Crystal & Symmetry & Case & Method & Remark & Density of states within about 0.4 eV of the Fermi level [states/eV per atom] \\
\hline
B$_7$N$_5$P$_2$ & R3m, #160 & silicon-on-phosphorus substitution (Si$_\text{P}$) (site 2 of 2), Si doping level: 12.5% & r2SCAN+D4 & doubtful: the k-mesh, or the interpolation on it, may be too coarse & 0.068 \\